First-principles data

HSE06 hybrid DFT gives the Ti_Si defect in glassy hafnium-silicon-oxygen (16.7 at.% Hf, 16.7 at.% Si and 66.7 at.% O) (remark: this method missed its lab check; a learned potential made the glass; only 3 of 6 sites gave a value) a standard deviation over sites of the vertical level above valence band (charge +1 to 0) of 0.32 eV.
HSE06 hybrid DFT gives the Ti_Al defect in glassy aluminum-oxygen (40 at.% Al and 60 at.% O) (remark: this method missed its lab check; a learned potential made the glass) a standard deviation over sites of the vertical level above valence band (charge +1 to 0) of 0.46 eV, a standard deviation over sites of the vertical level above valence band (charge 0 to +1) of 0.26 eV and a standard deviation over sites of the vertical level above valence band (charge -1 to 0) of 0.68 eV.
HSE06 hybrid DFT gives the Sb_Zr defect in glassy zirconium-oxygen (33.3 at.% Zr and 66.7 at.% O) (remark: this method missed its lab check; a learned potential made the glass; only 3 of 6 sites gave a value) a standard deviation over sites of the vertical level above valence band (charge +1 to 0) of 0.10 eV.
HSE06 hybrid DFT predicts that Al on Hf's site in amorphous Hf2Si2O5N2 (remark: this method missed its lab check in oxides; a learned potential made the glass; only 3 of 6 sites gave a value) has a standard deviation over sites of the vertical level above valence band (charge 0 to -1) of 0.26 eV.
HSE06 hybrid DFT gives the Cu_i defect in glassy strontium-titanium-oxygen (20 at.% Sr, 20 at.% Ti and 60 at.% O) (remark: this method missed its lab check; a learned potential made the glass; only 2 of 6 sites gave a value) a standard deviation over sites of the vertical level above valence band (charge 0 to +1) of 0.17 eV and a standard deviation over sites of the vertical level above valence band (charge -1 to 0) of 0.26 eV.
HSE06 hybrid DFT gives the Si_O defect in glassy hafnium-oxygen (33.3 at.% Hf and 66.7 at.% O) (remark: this method missed its lab check; a learned potential made the glass) a standard deviation over sites of the vertical level above valence band (charge +1 to +2) of 0.32 eV, a standard deviation over sites of the vertical level above valence band (charge +1 to 0) of 0.26 eV, a standard deviation over sites of the vertical level above valence band (charge 0 to +1) of 0.24 eV, a standard deviation over sites of the vertical level above valence band (charge 0 to -1) of 0.19 eV, a standard deviation over sites of the vertical level above valence band (charge -1 to 0) of 0.63 eV and a standard deviation over sites of the vertical level above valence band (charge -1 to -2) of 0.49 eV.
HSE06 hybrid DFT gives the Pb_Si defect in glassy silicon-nitrogen-oxygen (40 at.% Si, 40 at.% N and 20 at.% O) (remark: this method missed its lab check in oxides; a learned potential made the glass; only 2 of 6 sites gave a value) a standard deviation over sites of the vertical level above valence band (charge +1 to 0) of 1.32 eV.
HSE06 hybrid DFT predicts that the La_Si defect in glassy silicon-oxygen (33.3 at.% Si and 66.7 at.% O) (remark: this method missed its lab check; a learned potential made the glass; HSE06 spreads holes too much in silica) has a standard deviation over sites of the vertical level above valence band (charge 0 to -1) of 0.41 eV and a standard deviation over sites of the vertical level above valence band (charge -1 to 0) of 0.10 eV.